DFT results

Task: estimate the LDA result for ordered RbNa0.5Li0.5ZnO2 (Cm, #8) (remark: doubtful: it includes the strain energy of another functional's geometry).
Answer: enthalpy of mixing ΔH_mix from the C2/m end members RbLiZnO2 and RbNaZnO2 19.89 meV atom⁻¹